First-principles data

| formula | system | method | remark | local magnetic moment on the Mo solute [Bohr magnetons] |
|---|---|---|---|---|
| Mo at the Σ11 [1-10] symmetric tilt grain boundary with (113) boundary plane in fcc Cu | Cu-site substitution, solute areal density 4.72 nm⁻² | PBEsol | the functionals differ on the solute's moment | 0.00 |